Formula & Symmetry & System & Theory & Remark & ⁶⁹Ga principal hyperfine coupling constant (smallest in magnitude) [MHz] & Intermediate-magnitude principal value of the ⁶⁹Ga hyperfine tensor [MHz] & Gallium-69 hyperfine parameter along the principal axis of strongest coupling [MHz] \\
\hline
wurtzite GaN & P63mc & As on N's site next to Zn on Ga's site, charge 0, spin 1/2, about Cs symmetry, nucleus: Ga with 4 N at 1.93 to 1.95 Å, 5.0 Å from the atom with the most spin, mean of 2 alike & DFT-HSE06 & the isotropic part lacks core polarization & 7.99 & 8.20 & 14.2 \\